Simulation summary

a-SiO2 at 4.1 OH nm⁻² with surface-bound O-Co(CO)2* from the CpCo(CO)2 + O-H* ligand-exchange step with cyclopentadiene elimination, reaction Co(CO)2* + H2 → Co(CO)(H2)* + CO, A = 1.45 nm² per cell by HSE06-D3(BJ)//r2SCAN+rVV10 (remark: not checked against measurements; one patch of a glass that a learned potential made; the precursor's own reaction is doubtful; the slab has a lower form) => reaction energy (from the separated reactants to the adsorbed products) 0.92 eV, reaction energy (from the separated reactants to the separated products) 1.17 eV, desorption energy of the gaseous product 0.25 eV
bare Mo(110) versus hydroxylated monoclinic ZrO2(-111), with 4.5 bridging OH per nm², initial uptake of tricarbonyl(cycloheptatriene)molybdenum with no inhibitor, p_precursor = 10 Pa by transition-state theory on rev-vdW-DF2//r2SCAN+rVV10 (no better than guessing on published processes) (remark: this method missed its lab check on sticking probabilities; first steps on ideal surfaces, not a film's selectivity; the limits are for a further step that takes 1 s or no time; this approach missed its lab check on selectivity; uptake on Mo(110) may be too high) => lower limit of log10 of the uptake rate on Mo(110) over that on ZrO2 (150 °C) 3.8, lower limit of log10 of the uptake rate on Mo(110) over that on ZrO2 (250 °C) 4.3, lower limit of log10 of the uptake rate on Mo(110) over that on ZrO2 (350 °C) 4.6, upper limit of log10 of the uptake rate on Mo(110) over that on ZrO2 (150 °C) 14.0, upper limit of log10 of the uptake rate on Mo(110) over that on ZrO2 (250 °C) 14.9, upper limit of log10 of the uptake rate on Mo(110) over that on ZrO2 (350 °C) 15.3
amorphous MoO3 with an OH density of 4.1 nm⁻², as a model of native Mo oxide, reaction Ru(EtCp)2 → C14H17Ru* + H* (by C-H scission; Ru(EtCp)2 = bis(ethylcyclopentadienyl)ruthenium) at a full inhibitor layer of aniline (bound by aniline + OH* → C6H6N* + H2O; 2.7 per nm²), A = 1.46 nm² per cell by HSE06-D3(BJ)//r2SCAN+rVV10 (remark: not checked against measurements; one patch of a glass that a learned potential made) => reaction energy (from the separated reactants to the adsorbed products) -0.55 eV
Cu2O(100) with 5.6 bridging OH/nm² (model of native copper oxide), reaction HfCl4 → HfCl3* + Cl* at a full inhibitor layer of bis(dimethylamino)dimethylsilane (bound by SiMe2(NMe2)2 + H* → SiC4H12N* + C2H7N; 1.4 per nm²), less one molecule per cell,, A = 1.43 nm² per cell by optB88-vdW//r2SCAN+rVV10 (remark: not checked against measurements; in the adsorbed product the ligand only bridges to the surface) => reaction energy (from the separated reactants to the adsorbed products) -1.70 eV
bare (100)-oriented Si0.5Ge0.5 surface reconstructed into a p(2×2) pattern of tilted dimers, reaction Si3H8 → SiH(SiH3)2* + H*, supercell area 1.22 nm², p_gas = 10 Pa by transition-state theory on optB88-vdW//r2SCAN+rVV10 (remark: r2SCAN+rVV10 missed its lab check on sticking probabilities; a lower path may exist; one random arrangement of the alloy) => Arrhenius activation energy of the reaction from the adsorbed state (250 °C) 0.40 eV, log10 of the rate constant of the reaction from the adsorbed state in s⁻¹ (250 °C) 7.8, log10 of the reverse rate constant in s⁻¹ (250 °C) -4.3, log10 of the reaction probability per collision (250 °C) -1.9
bare (10-10) face of ruthenium, reaction [C6H5N]H* + Ru(EtCp)2 → [C6H5N]Ru(EtCp)* + EtCpH (Ru(EtCp)2 = bis(ethylcyclopentadienyl)ruthenium) at a full inhibitor layer of aniline (bound by aniline → C6H6N* + ½ H2; 3.3 per nm²), A = 0.92 nm² per cell by optB88-vdW//r2SCAN+rVV10 (remark: not checked against measurements; a spectator ligand has slipped on or left its metal; its electronic state is in doubt; r2SCAN+rVV10's magnetism here may be an artefact) => reaction energy (from the separated reactants to the adsorbed products) 1.94 eV
NH2/H-terminated Si(100)-(2×1) (one of each per dimer, all NH2 on the same side of the dimer row), reaction Si-H* + MoCl5 → Si-Cl* + MoHCl4, supercell area 1.18 nm², p_gas = 10 Pa by transition-state theory on HSE06-D3(BJ)//r2SCAN+rVV10 (remark: r2SCAN+rVV10 missed its lab check on sticking probabilities; includes a rearrangement of the surface; its electronic state is in doubt; the adsorbed molecule has a nearly broken bond; with estimated vibrations) => log10 of the rate constant of the reaction from the adsorbed state in s⁻¹ (250 °C) -9.6
amorphous HfO2 with 6.7 OH per 100 Å² of surface, HfCl4 adsorbed on a full inhibitor layer of trichloro(propyl)silane (bound by Si(nPr)Cl3 + H* → SiC3H7Cl2* + HCl; 2.5 per nm²), less one molecule per cell,, supercell area 1.19 nm², p_gas = 10 Pa by transition-state theory on HSE06-D3(BJ)//r2SCAN+rVV10 (remark: not checked against measurements; one patch of a glass that a learned potential made; with estimated vibrations) => log10 of the equilibrium fractional coverage by the intact molecule, ignoring reactions (250 °C) 0.0
bare cubic-phase TaN(100) with a distortion, reaction HfCl4 → HfCl3* + Cl* at a full inhibitor layer of (dimethylamino)trimethylsilane (bound by SiMe3(NMe2) → SiC5H14N* + ½ H2; 1.9 per nm²), less one molecule per cell,, supercell area 1.54 nm², p_gas = 10 Pa by transition-state theory on r2SCAN+rVV10 (remark: not checked against measurements; its electronic state is in doubt; the ideal slab's distortion is peculiar to this cell; with estimated vibrations) => Arrhenius activation energy of the reaction from the adsorbed state (250 °C) 0.55 eV, log10 of the prefactor of the reaction from the adsorbed state in s⁻¹ (250 °C) 13.1, log10 of the rate constant of the reaction from the adsorbed state in s⁻¹ (250 °C) 7.8, log10 of the reverse rate constant in s⁻¹ (250 °C) 8.4, log10 of the forward rate per site in s⁻¹, ignoring the reverse reaction (250 °C) 4.1
amorphous Al2O3 with 7.2 OH per nm², reaction C8H11O3Si* + H2 → C8H12O3Si + H* at a full inhibitor layer of trimethoxy(phenyl)silane (bound by SiPh(OMe)3 + H* → SiC8H11O2* + CH4O; 1.8 per nm²), 1.11 nm² cell by r2SCAN+rVV10 (remark: this method missed its lab check on layers' densities and losses; crowded by its periodic images; one patch of a glass that a learned potential made; the slab has a lower form) => activation barrier (from the adsorbed state) 1.86 eV, transition-state energy (relative to the separated reactants) 1.77 eV
GaN(0001) with a mixed 3:1 OH:H2O termination, one group on every top Ga atom, MoO2Cl2 adsorbed, supercell area 1.05 nm², p_gas = 10 Pa by transition-state theory on optB88-vdW//r2SCAN+rVV10 (remark: not checked against measurements; includes a rearrangement of the surface; the polar slab has an unscreened field; the slab has a lower form) => log10 of the equilibrium fractional coverage by the intact molecule, ignoring reactions (250 °C) -3.4
clean TiN(100), reaction Mo(CO)6 → Mo(CO)5* + CO* at a full inhibitor layer of butylphosphonic acid (bound by BuPO3H2 → PC4H10O3* + ½ H2; 5.6 per nm²), supercell area 1.78 nm², p_gas = 10 Pa by transition-state theory on rev-vdW-DF2//r2SCAN+rVV10 (remark: not checked against measurements; a surface atom is drawn up, over an unknown barrier; from a constrained structure, not a true saddle; its electronic state is in doubt; the final products' energy is unknown; with estimated vibrations) => log10 of the net rate per site in s⁻¹, ignoring competing reactions (150 °C) -108.2, log10 of the net rate per site in s⁻¹, ignoring competing reactions (250 °C) -87.9, log10 of the net rate per site in s⁻¹, ignoring competing reactions (350 °C) -74.1
bare (111) face of copper, reaction Al(iBu)3 → C12H26Al* + H* (by C-H scission; Al(iBu)3 = triisobutylaluminium) at a full inhibitor layer of aniline (bound by aniline → C6H6N* + ½ H2; 5.4 per nm²), A = 1.48 nm² per cell by r2SCAN+rVV10 (remark: a surface atom is drawn up, over an unknown barrier; an unconfirmed saddle) => reacting C-H distance at the transition state 1.59 Å, reacting H-Cu distance at the transition state 1.85 Å, reacting C-Cu distance at the transition state 3.35 Å
hydroxylated monoclinic ZrO2(-111), with 4.5 bridging OH per nm², carrying the product of Ru(acac)2(CO)2 → Ru(acac)(CO)2* + acac*, reaction Ru(acac)(CO)2* + H2 → RuH(CO)2* + Hacac, A = 1.33 nm² per cell by r2SCAN+rVV10 (remark: the precursor's own reaction is doubtful) => Ru-O distance at the transition state (a bond that the reaction breaks, longer of two) 3.14 Å, lower bound on the transition state's imaginary frequency 314 cm-1, zero-point correction to the transition-state energy (relative to the separated reactants) 0.12 eV
amorphous Ta2O5 with 4.7 OH per nm² after the reaction O-H* + Ru(EtCp)(dmpd) → O-Ru(EtCp)* + Hdmpd, reaction Ru(EtCp)* + H2 → RuH(EtCp)* + H* (with that H on an atom that held the fragment), supercell area 1.27 nm², p_gas = 10 Pa by transition-state theory on r2SCAN+rVV10 (remark: not checked against measurements; one patch of a glass that a learned potential made; the precursor's own reaction is doubtful; the slab has a lower form) => log10 of the reverse rate constant in s⁻¹ (250 °C) 7.9
bare (110) face of tungsten, reaction MoOF4 → MoOF3* + F* at a full inhibitor layer of butanethiol (bound by BuSH → C4H9S* + ½ H2; 6.1 per nm²), supercell area 1.48 nm², p_gas = 10 Pa by transition-state theory on rev-vdW-DF2//r2SCAN+rVV10 (remark: not checked against measurements; from a constrained structure, not a true saddle; the top may be a constrained point on the way into the layer; with estimated vibrations) => log10 of the reverse rate constant in s⁻¹ (400 °C) -7.7, log10 of the reaction probability per collision (400 °C) -12.7
bare (110) face of molybdenum, reaction [C6H6N]* + Si(OH)(OtBu)3 → OH* + [C6H6N]Si(OtBu)3* (Si(OH)(OtBu)3 = tris(tert-butoxy)(hydroxy)silane) at a full inhibitor layer of aniline (bound by aniline → C6H6N* + ½ H2; 2.6 per nm²), less one molecule per cell,, supercell area 1.54 nm², p_gas = 10 Pa by transition-state theory on r2SCAN+rVV10 (remark: not checked against measurements; the product can fall back, so it assumes a further step that takes 1 s; with estimated vibrations) => log10 of the net rate per site in s⁻¹, ignoring competing reactions (150 °C) -3.7, log10 of the net rate per site in s⁻¹, ignoring competing reactions (250 °C) -4.4, log10 of the net rate per site in s⁻¹, ignoring competing reactions (350 °C) -6.3
amorphous WO3 with 4.1 OH per nm² (a model of tungsten's native oxide), reaction O-H* + MoO2Cl2 → O-MoO2Cl* + HCl at a full inhibitor layer of 3-hexyne (bound by hexyne + H* → C6H11*; 2.7 per nm²), less one molecule per cell,, 1.46 nm² cell, gas at 10 Pa by transition-state theory on HSE06-D3(BJ)//r2SCAN+rVV10 (remark: not checked against measurements; one patch of a glass that a learned potential made; the top may be a constrained point on the way into the layer; with estimated vibrations) => log10 of the rate constant of the reaction from the adsorbed state in s⁻¹ (400 °C) 7.8, log10 of the reverse rate constant in s⁻¹ (400 °C) 10.7, log10 of the reaction probability per collision (400 °C) -4.1
bare TiSi2 (C54) (001), reaction Hf(MeCp)2Me2 → C14H19Hf* + H* (by C-H scission; Hf(MeCp)2Me2 = dimethylbis(methylcyclopentadienyl)hafnium), supercell area 1.57 nm², p_gas = 10 Pa by transition-state theory on r2SCAN+rVV10 (remark: this method missed its lab check on sticking probabilities; other bonds change too; the slab has a lower form) => log10 of the reverse rate constant in s⁻¹ (250 °C) 12.5
clean TiC(100), reaction Hf(NMe2)4 → C8H23HfN4* + H* (by C-H scission; Hf(NMe2)4 = tetrakis(dimethylamido)hafnium) at a full inhibitor layer of butanethiol (bound by BuSH → C4H9S* + H*; 2.5 per nm²), supercell area 1.21 nm², p_gas = 10 Pa by transition-state theory on optB88-vdW//r2SCAN+rVV10 (remark: not checked against measurements; an unconfirmed saddle; with estimated vibrations) => log10 of the rate constant of the reaction from the adsorbed state in s⁻¹ (250 °C) 0.2
bare NiAl(110), reaction MoO2Cl2 → MoOCl2* + O* at a full inhibitor layer of butanethiol (bound by BuSH → C4H9S* + ½ H2; 6.5 per nm²), less one molecule per cell,, 0.92 nm² cell, gas at 10 Pa by transition-state theory on optB88-vdW//r2SCAN+rVV10 (remark: not checked against measurements; from a constrained structure, not a true saddle; the adsorbed precursor is ionized, so this holds only at about one per cell; the inhibitors move aside, over an unknown barrier; the rate leaves out the wait in a deeper state, so may be far too fast; the reference layer relaxed to a lower form; the top may be a constrained point on the way into the layer; with estimated vibrations) => log10 of the net rate per site in s⁻¹, ignoring competing reactions (250 °C) -0.7, log10 of the net rate per site in s⁻¹, ignoring competing reactions (400 °C) -0.7, log10 of the net rate per site in s⁻¹, ignoring competing reactions (550 °C) -0.6
hydroxylated hexagonal La2O3(0001), with 10.0 OH per nm², reaction O-H* + Hf(NMe2)4 → O-Hf(NMe2)3* + HNMe2 (Hf(NMe2)4 = tetrakis(dimethylamido)hafnium) at a full inhibitor layer of aniline (bound by aniline + OH* → C6H6N* + H2O; 3.3 per nm²), less one molecule per cell,, 1.20 nm² cell, gas at 10 Pa by transition-state theory on optB88-vdW//r2SCAN+rVV10 (remark: not checked against measurements; the slab has a lower form; the surface has many forms, and lower ones may exist; with estimated vibrations) => log10 of the net rate per site in s⁻¹, ignoring competing reactions (150 °C) -7.0, log10 of the net rate per site in s⁻¹, ignoring competing reactions (250 °C) -6.8, log10 of the net rate per site in s⁻¹, ignoring competing reactions (350 °C) -6.7
native cobalt oxide, modelled as wurtzite CoO(0001) with 5.7 bridging OH/nm², reaction O-[C6H11]* + HfCl4 → O-HfCl3* + [C6H11]Cl* at a full inhibitor layer of 3-hexyne (bound by hexyne + H* → C6H11*; 2.8 per nm²), less one molecule per cell,, supercell area 1.40 nm², p_gas = 10 Pa by transition-state theory on HSE06-D3(BJ)//r2SCAN+rVV10 (remark: not checked against measurements; an unconfirmed saddle; with estimated vibrations) => log10 of the rate constant of the reaction from the adsorbed state in s⁻¹ (250 °C) -20.5
Cl- and NH-capped β-Si3N4(0001) (6.0 and 6.0 sites/nm², respectively), reaction Cl* + Hf(NEtMe)4 → NEtMe* + HfCl(NEtMe)3 (Hf(NEtMe)4 = tetrakis(ethylmethylamido)hafnium), supercell area 1.50 nm², p_gas = 10 Pa by transition-state theory on ωB97M-V//r2SCAN+rVV10 (remark: not checked against measurements) => log10 of the rate constant of desorption of the gaseous product in s⁻¹ (250 °C) 12.6